Zr2MnIr4Si3 (P-4m2) by r²SCAN → DOS at E_F 0.47 per eV per atom
Rb2Y2US6 (C2/m) by r2SCAN+rVV10 → m_e* 29.00 m0